DFT results

Ga₃PAs₂ (101̄0) surface in P6₃mc, thickness t = 3.4 Å / HSE06@PBE / calculated lowest direct bandgap: 2.616 eV
PbGeSSe in Pmn21, (100) surface, 8.1 Å film / revTPSS / calculated lowest direct bandgap: 0.978 eV
gallium aluminum arsenide GaAl₄As₅ in Imm2, (1 0 0) slab, thickness t = 8.0 Å / HSE06@PBE / calculated lowest direct bandgap: 1.772 eV
LuNbO₄ (lutetium orthoniobate) in I4₁/amd, (1 1 0) slab, thickness t = 5.0 Å / HSE06@PBE / calculated lowest direct bandgap: 5.511 eV